DFT results

polar orthorhombic (Pca21) Hf0.5Zr0.5O2 with La on 12.5% of the cation sites and compensating vacancies on 3.12% of the O sites, (111) film, +2% biaxial strain, one Hf14Zr14La4O62 SQS by r2SCAN+rVV10 (remark: the polar phase is strongly distorted) → mean net Bader charge of La 2.15 e
polar orthorhombic (Pca21) HfO2 with La on 6.25% of the cation sites and compensating vacancies on 1.56% of the O sites, (111) film at -3% biaxial strain, one quasi-random Hf30La2O63 cell by r2SCAN+rVV10 → mean net Bader charge of La 2.13 e, mean net Bader charge of Hf 2.71 e
non-polar orthorhombic (Pbcn) HfO2 with La on 12.5% of the cation sites and compensating vacancies on 3.12% of the O sites, with the dopants filling adjacent cation planes in turn, normal to the polar phase's b axis, unstrained Hf28La4O62 supercell by r2SCAN+rVV10 → mean net Bader charge of La 2.16 e, mean net Bader charge of Hf 2.72 e, mean net Bader charge of O -1.37 e